Simulation summary

the gas-phase protolysis TaI5 + HN(CH3)2 → Ta(N(CH3)2)I4 + HI
functional: ωB97X-D3(BJ)
TS entropy at 298 K and 1 bar relative to separated reactants (singlet pathway, step 2 of 2): -169.9 J/(mol K)
ΔZPVE (TS minus isolated reactants, singlet PES, step 2 of 2): -11.4 kJ/mol

the gas-phase silylation Ir(EtCp)(CO)2 + SiH4 → Ir(SiH3)(CO)2 + EtCpH, EtCpH: 1-ethylcyclopentadiene
functional: ωB97X-D3(BJ)
TS entropy at 298 K and 1 bar relative to separated reactants (singlet pathway, step 1 of 2): -148.3 J/(mol K)
ΔZPVE (TS minus isolated reactants, singlet PES, step 1 of 2): 1.4 kJ/mol

gas-phase silylation Rh(EtCp)(cod) + SiH4 → Rh(SiH3)(cod) + EtCpH, EtCpH: 1-ethylcyclopentadiene, cod: 1,5-cyclooctadiene
functional: ωB97X-D3(BJ)
TS entropy at 298 K and 1 bar relative to separated reactants (singlet pathway, step 1 of 2): -132.7 J/(mol K)
ΔZPVE (TS minus isolated reactants, singlet PES, step 1 of 2): 5.1 kJ/mol

gas-phase ligand exchange Pt(acac)2 + SiH(CH3)3 → PtH(acac) + Si(CH3)3(OC(CH3)(CHC(CH3)(O))), acac: acetylacetonate
functional: ωB97X-D3(BJ)
TS entropy at 298 K and 1 bar relative to separated reactants (singlet pathway, step 1 of 2): -143.0 J/(mol K)
ΔZPVE (TS minus isolated reactants, singlet PES, step 1 of 2): 0.5 kJ/mol

the gas-phase reaction Hf(CH3)2Cp2 + SiCl(OSiH3)3 → Hf(CH3)2CpCl + Si(OSiH3)3(cyclo[CHCHCHCHCH]), second reactant: a molecular model of a chloride; surface modeled: silica
functional: ωB97X-D3(BJ)
TS entropy at 298 K and 1 bar relative to separated reactants (singlet pathway, step 2 of 2): -229.0 J/(mol K)
ΔZPVE (TS minus isolated reactants, singlet PES, step 2 of 2): 2.6 kJ/mol

gas-phase ligand exchange Ir(acac)(cod) + Al(CH3)3 → Ir(CH3)(cod) + Al(acac)(CH3)2, acac: acetylacetonate, cod: 1,5-cyclooctadiene
functional: ωB97X-D3(BJ)
TS entropy at 298 K and 1 bar relative to separated reactants (singlet pathway, step 2 of 2): -211.7 J/(mol K)
ΔZPVE (TS minus isolated reactants, singlet PES, step 2 of 2): 9.0 kJ/mol

gas-phase reaction Ta(OH)3Br2 + H2O → Ta(OH)4Br + HBr
functional: ωB97X-D3(BJ)
TS entropy at 298 K and 1 bar relative to separated reactants (singlet pathway, step 1 of 2): -160.3 J/(mol K)
ΔZPVE (TS minus isolated reactants, singlet PES, step 1 of 2): 5.4 kJ/mol

gas-phase ligand exchange TaH3Cp2 + Zn(C2H5)2 → TaH2(C2H5)Cp2 + ZnH(C2H5)
functional: ωB97X-D3(BJ)
ΔS‡ (298 K, 1 bar, singlet path, relative to separated reactants): -199.6 J/(mol K)
ΔZPE‡ (singlet path, relative to separated reactants): 8.8 kJ/mol

gas-phase ligand exchange Ru(EtCp)(dmpd) + AlCl3 → Ru(EtCp)Cl + Al(dmpd)Cl2, dmpd: 2,4-dimethylpentadienyl
functional: ωB97X-D3(BJ)
TS entropy at 298 K and 1 bar relative to separated reactants (singlet pathway, step 1 of 2): -195.6 J/(mol K)
ΔZPVE (TS minus isolated reactants, singlet PES, step 1 of 2): 2.8 kJ/mol

gas-phase reaction SiCl(NH2)3 + NH3 → Si(NH2)4 + HCl
functional: ωB97X-D3(BJ)
TS entropy at 298 K and 1 bar relative to separated reactants (singlet pathway, step 2 of 2): -161.1 J/(mol K)
ΔZPVE (TS minus isolated reactants, singlet PES, step 2 of 2): -1.1 kJ/mol

the gas-phase ligand exchange Mo(N(CH3)2)4 + AlH3 → MoH(N(CH3)2)3 + AlH2(N(CH3)2)
functional: ωB97X-D3(BJ)
TS entropy at 298 K and 1 bar relative to separated reactants (singlet pathway, step 1 of 2): -137.6 J/(mol K)
ΔZPVE (TS minus isolated reactants, singlet PES, step 1 of 2): 7.2 kJ/mol

the gas-phase ligand exchange SiH2I2 + TiCl4 → SiHClI2 + TiHCl3
functional: ωB97X-D3(BJ)
ΔS‡ (298 K, 1 bar, singlet path, relative to separated reactants): -167.4 J/(mol K)
ΔZPE‡ (singlet path, relative to separated reactants): 4.0 kJ/mol